Task: estimate the DFT (LDA) result for Zn₃MgSe₃Te (R3m).
Answer: directional harmonic mean hole mass ⟨1/m_h*⟩⁻¹ 0.246 mₑ

Task: estimate the LMBJ result for AlB4N5 (R3m).
Answer: directional harmonic mean hole mass ⟨1/m_h*⟩⁻¹ 1.016 mₑ

Task: estimate the TASK result for ordered Sn₀.₅Si₀.₅Se₂ (I4̄) (remark: doubtful).
Answer: directional harmonic mean hole mass ⟨1/m_h*⟩⁻¹ 0.793 mₑ

Task: estimate the HSE06+D3(BJ) result for Al4SeS3H4 (P1) (remark: doubtful).
Answer: directional harmonic mean hole mass ⟨1/m_h*⟩⁻¹ 2.498 mₑ

Q: What does optB88-vdW give for YScIn2N4 (R-3m)?
A: The directional harmonic mean hole mass ⟨1/m_h*⟩⁻¹ is 0.614 mₑ.

Q: What does DFT-r2SCAN give for GaB₃As₃Sb (P3m1) (remark: doubtful: the gap is so narrow that the bands may be inverted)?
A: The directional harmonic mean hole mass ⟨1/m_h*⟩⁻¹ is 0.240 mₑ.

Q: What does mBEEF give for CuAuC8N6 (Cm) (remark: doubtful)?
A: The directional harmonic mean hole mass ⟨1/m_h*⟩⁻¹ is 2.952 mₑ.

Task: estimate the DFT-r2SCAN result for Sn₂BaO₃ (C2/c).
Answer: directional harmonic mean hole mass ⟨1/m_h*⟩⁻¹ 0.731 mₑ

Q: What does DFT-r2SCAN give for Mg₄SiGeO₈ (F4̄3m)?
A: The directional harmonic mean hole mass ⟨1/m_h*⟩⁻¹ is 2.158 mₑ.

Task: estimate the SG4 result for Pb3SrNb2O9 (P-3m1) (remark: doubtful).
Answer: directional harmonic mean hole mass ⟨1/m_h*⟩⁻¹ 0.621 mₑ

Task: estimate the mTASK result for Rb2ThAu2Se4 (C2/m) (remark: doubtful).
Answer: directional harmonic mean hole mass ⟨1/m_h*⟩⁻¹ 0.513 mₑ

Q: What does DFT-PBEsol give for Al₆P₂As₃Sb (Pmm2)?
A: The directional harmonic mean hole mass ⟨1/m_h*⟩⁻¹ is 0.296 mₑ, the isotropic shear modulus μ (Hill approximation) is 39.30 GPa, the modulus of elasticity (Hill average) is 99.91 GPa, the VRH Poisson's ratio is 0.271 and the calculated Vickers hardness (empirical relation) is 5.935 GPa.

Q: What does DFT-r2SCAN give for BaBiSe3 (C2/m)?
A: The directional harmonic mean hole mass ⟨1/m_h*⟩⁻¹ is 0.301 mₑ.

Task: estimate the mTASK result for InAg₂BSe₄ (I4̄).
Answer: directional harmonic mean hole mass ⟨1/m_h*⟩⁻¹ 0.725 mₑ

Q: What does DFT-r2SCAN give for Al₄GaInSb₆ (P3m1)?
A: The directional harmonic mean hole mass ⟨1/m_h*⟩⁻¹ is 0.195 mₑ.

Q: What does DFT-PBEsol give for PtPN (P2₁3)?
A: The directional harmonic mean hole mass ⟨1/m_h*⟩⁻¹ is 0.407 mₑ, the isotropic shear modulus μ (Hill approximation) is 136.2 GPa, the modulus of elasticity (Hill average) is 343.9 GPa, the highest Gamma-point phonon wavenumber of the calculated cell is 806.6 cm⁻¹, the mixing enthalpy with respect to Pa3̄ PtN₂ and Pa3̄ PtP₂ is -104.7 meV/atom and the VRH Poisson's ratio is 0.263.